(010) surface of fluorinated β-Ga2O3, 11.6 F atoms/nm², reaction Ga(CF3COO)2* + F* + CF3COOH(g) → Ga(CF3COO)3* + HF(g) at a top Ga atom (originally bonded to 3 F and 2 O), lateral cell area of 1.37 nm² | rev-vdW-DF2//r2SCAN+rVV10 (remark: not checked against measurements; a state may be metastable; the surface is metastable, as it has a lower form) | ligand-uptake reaction energy 0.40 eV
outward diffusion of N at the Ru(10-10) surface, the most weakly bound atom of an adsorbed layer of 10.1 N atoms/nm² (7 per cell), with the others left on the surface, from its most stable site up to 2.15 Å deep to that on the surface | BEEF-vdW + harmonic transition-state theory on rescaled rev-vdW-DF2 geometries and vibrations (remark: not checked against measurements; metastable, as a structure with another adatom moved lies lower; the saddle leads to a state with another adatom moved) | log₁₀ rate constant (s⁻¹) at 200 °C 9.8 | log₁₀ rate constant (s⁻¹) at 300 °C 10.4 | log₁₀ rate constant (s⁻¹) at 400 °C 10.8
SiO2/GaN structure with polar interfaces, Ga dangling bond (backed by three N) with added F (charge 0; at the interface at the Ga face (0001) of GaN; nearest its centre are F at 0.9 Å, Ga at 0.9 Å and N at 2.2 Å) in a stack | PBEsol on HSE06 geometries (remark: atoms' shifts narrowly missed their lab check; one small model of the interface) | initial-state Si 2p BE with the defect minus that without it, for one atom 3.7 Å from the defect center -0.11 eV | initial-state Ga 2p BE with the defect minus that without it, for one atom 3.7 Å from the defect center -0.01 eV | change in Ga 2p binding energy on introducing the defect (initial-state model, 2-atom average at 3.9 Å from the defect centre) 0.11 eV | initial-state N 1s BE with the defect minus that without it, for one atom 4.0 Å from the defect center 0.08 eV
otherwise clean InP(110), reaction AsH2C(CH3)3(g) + Cl* → AsHC(CH3)3* + HCl(g) (exchange with a surface group; the molecule's H atom bonds to the surface group's Cl atom, and the rest of the molecule stays on the surface) at a surface In atom, a neighbouring P bears H, 1.47 nm² cell | RPBE//r2SCAN+rVV10 (remark: not checked against measurements) | E_ads before reaction (negative = bound) -0.21 eV | energy change on going from the separated reactants to the separated products 0.99 eV
amorphous InZnO_x (In/Zn = 2/1), Zn atom (bonded to 5 O; to 4 O without the defect; 2.69 Å from the defect) at interstitial H (charge -1; as a hydroxyl; nearest metals Zn at 2.4 Å, Zn at 2.7 Å, Zn at 2.7 Å, In at 2.8 Å and In at 2.9 Å) | r2SCAN meta-GGA (remark: not checked against measurements; a learned potential made the glass; it may ionize in a larger cell; metals trap two of the electrons, and in HSE06 such forms are almost never as stable as charge +1; includes a lasting rearrangement of the glass; without the cell's charged background, about 0.2 eV higher per unit of positive charge; with the core hole its sign may differ) | initial-state Zn 1s binding energy relative to the average for zinc in the defect-free film -0.54 eV | Zn 1s binding energy shift in the initial-state approximation, relative to the same atom without the defect -0.40 eV
ordered PbZr0.5Ti0.5O3 (space group R3m), Sc on the Ti site | r2SCAN meta-GGA (remark: this charge state isn't settled) | nearest-neighbor Sc-O distance (charge state +3) 2.00 Å | Δr(Sc) from the lattice site, q = +3 0.20 Å | nearest-neighbor Sc-O distance (charge state -1) 2.05 Å | Δr(Sc) from the lattice site, q = -1 0.04 Å
reaction Pt(Cp)* + O* → Pt* + cyclo[CH(O)CHCHCHCH]* on Pt(111) | RPBE//rev-vdW-DF2 (remark: this method puts whole depositions too far uphill) | ΔE_r (each adsorbed species calculated separately) 0.87 eV
the intermediate in the aqueous oxidation of the Si-H bond of Si(SiH3)F2-H (a cluster model of silicon) by ClO⁻, 3 further explicit waters, etchant at 1 mol/L, multistep oxidation; at this point: adduct | B3LYP-D4/C-PCM | distance between the central Si and the leaving H 1.481 Å | new-bond length d(Si–O) 1.821 Å | angle of the new bond relative to the bond to the leaving group 92 deg
Ge(111) terminated by one H atom per outermost Ge atom, reaction Ge-H* + TiCl4 → Ge-TiCl3* + HCl (ligand exchange on a hydrogen-ended surface), 1.25 nm² slab cell | rev-vdW-DF2//r2SCAN+rVV10 (remark: not checked against measurements) | E_ads before reaction (negative = bound) -0.29 eV | energy change on going from the separated reactants to the separated products 0.82 eV | energy change from separated reactants to products still adsorbed on the surface 0.65 eV | desorption energy E_des (gaseous product) 0.16 eV
an intermediate of the gas-phase ligand exchange Ru(Me-amd)2(CO)2 + AlCl3 → Ru(Me-amd)Cl(CO)2 + Al(Me-amd)Cl2, singlet, with both the old and the new bonds; Me-amd: N,N'-dimethylacetamidinate | PW6B95-D3(BJ)//ωB97X-D3(BJ) (remark: not checked against measurements) | enthalpy minus the summed enthalpies of the isolated reactants, all at 298 K -185.7 kJ/mol
N_O near the a-HfO2/a-In3GaZn2O8 interface, in the amorphous In3GaZn2O8, 0.5 Å away from interface 1 | HISS (remark: one site in one model; shallow levels aren't counted; includes a wider rearrangement of the stack; a more oxidized form may be more stable) | stable charge state at the VBM of amorphous In3GaZn2O8 5 e | defect charge state with the Fermi level at the conduction band edge of amorphous In3GaZn2O8 -1 e
gas-phase abstraction reaction between Pt(acac)2 and CH3 producing Pt(CH3C(O)CHC(CH2)O)(acac) plus CH4, acac: acetylacetonate | ωB97X-D3(BJ) | activation entropy at 298 K and 1 bar relative to the separated reactants on the doublet surface -121.2 J/(mol K) | ZPE correction to the doublet barrier height measured from the isolated reactants -2.5 kJ/mol
C diffusion along the coincidence interface of W(001) with TiN(001), 8:9 lattice match, 45° rotation, strains of -0.2% and -0.2% in TiN | DFT (PBEsol) (remark: the same calculation in r2SCAN missed its lab check; an idealized interface) | energy penalty for substitutional occupancy by C relative to its most stable state there 0.54 eV | ΔE(C_i) relative to the most stable C state there 0.00 eV
SiH2I2 adsorbed on Si-terminated IrSi(011) (axes b < a < c) precovered with 19.1 Ir per nm², 1.57 nm² cell | rev-vdW-DF2 (remark: this method missed its lab check on clean surfaces; it may split as it lands) | adsorption energy, with more negative values meaning stronger binding -1.61 eV
cubic Y2O3, complex formed by Al on the Y site and a H interstitial, charge +2, spin 1/2, on the Y site with 6 O at a mean 2.28 Å, about C1 symmetry, nucleus: Y with 6 O at 2.23 to 2.37 Å, 2.25 Å from the atom with the most spin | HSE06 hybrid DFT (remark: the isotropic part lacks core polarization) | smallest-magnitude principal value of the ⁸⁹Y hyperfine tensor 8.21 MHz | yttrium-89 principal hyperfine coupling of intermediate magnitude 8.50 MHz | largest-magnitude principal value of the ⁸⁹Y hyperfine tensor 8.88 MHz
nitrided GeO2 on Ge(001), Ge dangling bond (backed by three Ge) (charge 0; spin moment 1 μB; 0.9 Å into the Ge from the interface; nearest its centre are Ge at 0.0 Å, Ge at 2.5 Å and Ge at 2.5 Å) in a stack | PBEsol on HSE06 geometries (remark: atoms' shifts narrowly missed their lab check; one small model of the interface) | initial-state Ge 2p BE with the defect minus that without it, for one atom 0.0 Å from the defect center -0.04 eV | initial-state contribution to the defect-induced Ge 2p binding-energy shift ΔE_B of an individual atom 2.5 Å from the defect center (algebraically lower of 2 distinct shifts at that distance) -0.12 eV | change in Ge 2p binding energy on introducing the defect (initial-state model, single atom, higher in value of 2 kinds of site 2.5 Å from the defect centre) 0.03 eV | initial-state Ge 2p BE with the defect minus that without it, for one atom 2.6 Å from the defect center -0.11 eV | initial-state O 1s BE with the defect minus that without it, for one atom 3.0 Å from the defect center 0.15 eV | initial-state Ge 2p BE with the defect minus that without it, for one atom 3.7 Å from the defect center 0.02 eV
rutile GeO2, clean (110) surface, ordered monolayer of the alcohol C10H5F17O (R-OH → RO* + H*, R = 1H,1H,2H,2H-perfluorodecyl, H* on a surface anion), 2.8 molecules per square nanometre, with 1 in the computational cell | BEEF-vdW on rev-vdW-DF2 geometries (remark: not checked against measurements; sensitive to the slab's thickness) | ΔE_rxn per molecule (vs uncoated surface + gas, negative if favourable) -1.92 eV
HfSiO4 (space group I41/amd), complex formed by La on the Hf site and a H interstitial, charge +1, spin 1/2, about C1 symmetry, nucleus: La with 8 O at 2.24 to 2.50 Å and 1 H at 2.64 Å, part of the defect, 4.79 Å from the atom with the most spin | HSE06 hybrid DFT (remark: the defect's images may have set the spin's place; the isotropic part lacks core polarization) | ¹³⁹La A-tensor principal component (smallest in magnitude) 7.17 MHz | intermediate-magnitude principal value of the HFC tensor A(¹³⁹La) 7.25 MHz | principal ¹³⁹La hyperfine coupling of largest magnitude 29.7 MHz
vacancy-compensated Y-doped HfO2 in the antipolar Pbca structure, 12.5% Y on cation sites, 3.12% V_O on O sites, Hf28Y4O62 SQS supercell, one configuration, matched to the polar phase's (111) plane at +2% biaxial strain, own lowest-energy orientation | DFT (PBEsol) (remark: not checked against measurements) | energy relative to the polar orthorhombic Pca2_1 film -11.3 meV per formula unit
intermediate in the gas-phase ligand-exchange reaction Ti(CH3)Cl3 + Zn(C2H5)2 → Ti(C2H5)Cl3 + Zn(C2H5)(CH3), singlet, whose only reacting bonds are the old Ti-C and the new Ti-C, off the path | ωB97X-D3(BJ) | entropy change from the isolated reactants at 298 K and 1 bar -162.4 J/(mol K) | r(Cl-Zn) for the shorter additional inter-reactant bond 2.29 Å | Mayer BO (Cl-Zn, shorter additional reactant–reactant bond) 0.55 | d(Cl–Zn) of the longer extra bond linking the two reactants 2.32 Å | MBO(Cl–Zn) for the longer additional inter-reactant bond 0.51 | sum of Hirshfeld atomic charges Σq over the fragment from reactant 1 -0.20 e
clean (001) face of HfO2 in the monoclinic phase, C atom (in C3H10NSi; bonded to 3 H and Si; one of 3 alike) of reacted SiMe3(NHSiMe3) (split into C3H10NSi (on Hf) and C3H9Si (on O)), θ = 0.95 nm⁻² | HSE06 ΔSCF on r2SCAN+rVV10 geometries (remark: not checked against measurements; the surface is metastable, as it has a lower form; other products may be lower) | core-level C 1s binding-energy shift (relative to C bonded to 3 H and Si in gaseous SiMe3(NHSiMe3)) -0.51 eV
gas-phase ion-pair formation e⁻ + Si(CH2SiMe3)Cl3 → SiCl3⁻ + CH2SiMe3⁺ (rearranged) + e⁻ | CCSD(T)//ωB97X-D3(BJ) (remark: not checked against measurements) | thermochemical threshold E_th(0 K) 7.71 eV
β-ZrF4(100) with one added ZrF4 unit, reaction Zr* + F* + Hdmae(g) → Zr(dmae)* + HF(g) (dmae = 2-dimethylaminoethoxide) at the added Zr atom (originally bonded to 6 F), 1.54 nm² cell | r2SCAN+rVV10 (remark: not checked against measurements) | ligand-uptake reaction energy -1.13 eV
GaN(10-10) with all Ga on-top sites singly occupied by NH2 and all N on-top sites by H, band of the Ga-N stretch of NH2 bonded to Ga (one mode per cell) at the reacting site after the step N-H* + SiMe3(NMe2) → N-SiMe3* + HNMe2, lateral cell size 1.0 nm² | DFT (PBEsol) (remark: not checked against measurements; another conformer than in r2SCAN+rVV10; the product may have lower forms) | I_IR per cell (E ⊥ surface) 7.9 km/mol
TiCl4 adsorbed on Al-terminated γ-TiAl(110) precovered with 6.6 C2H5 per nm², 1.37 nm² cell | optB88-vdW//rev-vdW-DF2 (remark: the same calculation in rev-vdW-DF2 missed its lab check on clean surfaces; the surface itself rearranges; the program warned about an electronic state; an adsorbed state may be short-lived; may include a further rebuilding of the surface; it binds differently on the clean surface) | change in adsorption energy relative to the clean surface (positive = weaker binding) 1.75 eV
the reactant complex of the gas-phase oxidative addition Rh(Me-amd)(CO) + PH3 → RhH(Me-amd)(PH2)(CO), singlet; Me-amd: N,N'-dimethylacetamidinate | PW6B95-D3(BJ)//ωB97X-D3(BJ) (remark: not checked against measurements) | enthalpy minus the summed enthalpies of the isolated reactants, all at 298 K -171.5 kJ/mol
the aqueous cleavage of the Si-Si bond of Si(OH)3-Si(OH)3 (a cluster model of silicon) by HF2⁻, 3 further explicit waters, etchant at 1 mol/L, associative path | ωB97M-V/C-PCM//B3LYP-D4 (remark: this method missed its lab check) | ΔG_PC relative to isolated reactants (T = 25 °C) -149.6 kJ/mol
polar Pca2₁ HfO2 with cation-site fractions of 6.25% Sr and 6.25% W, σ = 0, Hf28Sr2W2O64 SQS (one configuration), lowest path found for P reversal of 32 f.u., no constraint on the path | r2SCAN+rVV10 (remark: not checked against measurements; the saddle is unconfirmed) | activation barrier for ferroelectric switching 21.3 meV per formula unit
amorphous Ga-Zn oxide (Ga:Zn = 5:1), Ga atom (bonded to 5 O; 3.55 Å from the defect) at an O vacancy (charge +2; the missing O was bonded to 3 Ga; nearest metals Ga at 1.8 Å, Ga at 2.0 Å, Ga at 2.4 Å, Ga at 3.2 Å and Ga at 3.2 Å) | r2SCAN meta-GGA (remark: not checked against measurements; a learned potential made the glass; without the cell's charged background, about 0.2 eV higher per unit of positive charge; with the core hole its sign may differ) | initial-state Ga 1s binding energy relative to the average for gallium in the defect-free film 0.11 eV | Ga 1s binding energy shift in the initial-state approximation, relative to the same atom without the defect 0.01 eV
Co (space group Fm-3m), adsorbed atomic Cl on the (111) surface, unreconstructed, with the B step (close-packed, with a triangular microfacet), on the vicinal (332) surface with terraces 11.3 Å wide, one Cl per 7.3 Å of step, with Cl at the step, in an hcp hollow, bonded to 1 Co of the step's edge and 2 Co of the terrace | DFT (PBEsol) | Δz above the unrelaxed step-edge atoms 1.76 Å | lateral position relative to the bulk-terminated step edge (lower-terrace side positive) -1.28 Å | shortest Cl-Co interatomic distance 2.26 Å
MoP (space group P-6m2), freestanding 1.13 nm (11-20) film, 7 atomic planes, ordered array of 5.6 F adatoms per nm² on the upper surface, at 300 K, current flow in the [0001] direction, resolved by projecting onto atom-centered spheres | r2SCAN meta-GGA (remark: magnetic here, unlike the bulk, perhaps spuriously; functionals differ widely on its moments) | fraction of the ballistic conductance carried by the adsorbed F atoms 2.4 % | proportion of the total ballistic conductance G_bal on the Mo and P atoms of plane 1 from the top 27.7 % | proportion of the total ballistic conductance G_bal on the Mo and P atoms of plane 2 from the top 11.6 % | proportion of the total ballistic conductance G_bal on the Mo and P atoms of plane 3 from the top 11.8 % | proportion of the total ballistic conductance G_bal on the Mo and P atoms of plane 4 from the top 12.3 % | proportion of the total ballistic conductance G_bal on the Mo and P atoms of plane 5 from the top 9.6 %
B_Si at the coincidence-site-lattice interface between Si-terminated CoSi2(111) and N-terminated wurtzite AlN(000-1), Si-site substitutional solute 0.8 Å off the interface plane, 1 solute per 1.10 nm², 9:13 surface-cell ratio, 13.9° in-plane rotation, AlN under 0.7% and 0.7% strain | r2SCAN meta-GGA (remark: not checked against measurements; an idealized interface, with no sites tried inside the AlN) | E_seg vs. substitutional solute in bulk CoSi2 (E_seg < 0: segregation favored) -1.06 eV